Compound, Case, Functional, Remark, Transition level above valence band of β-Ga2O3 (-1/-2) [eV], Transition level below conduction band of β-Ga2O3 (-1/-2) [eV], Transition level above valence band of amorphous Al2O3 (-1/-2) [eV], Transition level below conduction band of amorphous Al2O3 (-1/-2) [eV]
interstitial O near the interface of amorphous Al2O3 on β-Ga2O3(-201), "4.2 Å into the β-Ga2O3 from interface 1, bonded to 2 O at charge +2, bonded to 3 Ga at charge -2", HSE06 hybrid DFT, one site in one model; a metastable level; not converged with the cell's size; this method missed its lab check, 2.76, 1.43, 2.07, 3.37